Computed values

hydrogen-passivated germanium (110) surface outside the reaction site, reaction AsH2C(CH3)3(g) → AsHC(CH3)3* + H* (dissociative adsorption) at two bonded surface atoms (bare Ge and bare Ge), 1.36 nm² cell by transition-state theory on rev-vdW-DF2//r²SCAN+rVV10 (remark: r2SCAN+rVV10 missed its lab check on barriers) -> log10 of the rate coefficient in s⁻¹ for crossing the barrier out of the adsorbed state at 300 °C 7.1, log10 of the rate coefficient in s⁻¹ for crossing the barrier out of the adsorbed state at 400 °C 8.0, log10 of the rate coefficient in s⁻¹ for crossing the barrier out of the adsorbed state at 500 °C 8.6
neutral Rb atom interacting with a neutral Pd atom in vacuum, lowest electronic state found, head-on collision, by centre-of-mass energy by scalar-relativistic ωB97M-V (remark: not checked against measurements) -> r_min(E = 1 eV) 2.004 Å, r_min(E = 3 eV) 1.854 Å, r_min(E = 10 eV) 1.635 Å, r_min(E = 30 eV) 1.405 Å, r_min(E = 100 eV) 1.139 Å, r_min(E = 300 eV) 0.909 Å